DFT results

At the DFT (PBEsol) level, cubic GaN shows a total energy per atom referenced to the wurtzite (B4) structure of 5.85 meV per atom.